Simulation summary

crystal & symmetry & system & method & result & experimental value \\
\hline
V4FeGe3 & I4/mcm & - & r2SCAN & largest atomic magnetic moment 2.79 μ_B; spontaneous magnetization 0.30 T; unsigned degree of spin polarisation at E$_{F}$ 26 %; energy of the lowest non-ferromagnetic order relative to the ferromagnetic state -35 meV per magnetic atom & - \\
Na$_{9}$Au & P6$_{3}$/m & spin polarisation off & r2SCAN & crystal density 1.97 g cm⁻³; cohesive energy per atom 1.32 eV per atom; DOS(E$_{F}$) 0.361 per eV per atom & - \\
Na$_{2}$ZnTiO$_{4}$ & Pc & - & r2SCAN & average volume per atom 13.7 Å³ per atom & - \\
Na2PdH3 & Fmm2 & - & HSE06 & calculated E$_{g}$^dir 1.84 eV; crystal density 2.89 g cm⁻³ & - \\
ScTcSi & Pnma & - & the RPA on formation and cohesion (on PBEsol's orbitals) & RPA formation energy -0.73 eV per atom; RPA atomization energy per atom 5.67 eV per atom & - \\
CaN$_{2}$ & I4/mmm & - & r²SCANh & ΔE$_{f}$ -0.62 eV per atom & - \\
SbBr3 & R-3 & no spin & r²SCAN+rVV10 & crystal density 4.25 g cm⁻³; cohesive energy per atom 2.46 eV per atom & SbBr3 (phase not stated): density 4.35 g/cm³ (298 K), cohesive energy 2.25 eV per atom (heats of formation) \\
LiLuO2 & I41/amd & - & HSE06 & calculated band-gap energy 5.75 eV & - \\
Na$_{4}$Al$_{2}$Si$_{4}$O$_{13}$ & I$\bar{4}$2m & - & r2SCAN & average volume per atom 14.1 Å³ per atom & - \\
NaRh4As2Te & P4/mmm & - & r2SCAN & average volume per atom 17.8 Å³ per atom & - \\
CaIrAl$_{4}$Si$_{2}$ & P4/mmm & - & r2SCAN & average volume per atom 17.9 Å³ per atom & - \\
Ni$_{2}$Be$_{3}$Si & P$\bar{3}$m1 & - & PBE & ΔE$_{f}$ -0.34 eV per atom & - \\
Ca4VO5 & R-3m & - & r2SCAN & largest atomic magnetic moment 2.12 μ_B; spontaneous magnetization 0.00 T; energy of the lowest non-ferromagnetic order relative to the ferromagnetic state -246 meV per magnetic atom & - \\
Zr$_{3}$Te$_{4}$Cl$_{4}$ & P3m1 & - & r²SCAN+D4 & calculated minimum vertical gap of the isolated monolayer minus its band gap 0.00 eV; single-layer E$_{vac}$ − E$_{VBM}$ (E$_{vac}$ − E$_{F}$ for a metal) 5.41 eV; vacuum level difference across the freestanding monolayer 0.17 eV; calculated band gap increase from bulk to freestanding monolayer 0.08 eV; total magnetic moment per area of an isolated single layer 0 μB per nm² & - \\
K$_{2}$CoO$_{2}$ & Cmcm & - & r²SCAN+rVV10 & energy of the lowest non-ferromagnetic order relative to the ferromagnetic state -170 meV per magnetic atom & - \\
Cs$_{2}$CoCrS$_{4}$ & Fddd & - & r²SCAN+rVV10 & average volume per atom 28.1 Å³ per atom & - \\